At the DFT (LDA) level, CuBiNF (space group R3m) (remark: doubtful; without LO-TO splitting) shows a maximum zone-center phonon frequency (no LO-TO splitting) of 327 cm⁻¹. At the DFT-PBE level, WMo (space group Cmmm) (-2% (100) biaxial strain) shows a maximum first-shell bond length around molybdenum of 2.726 Å and a (100) out-of-plane strain of 1.496 %.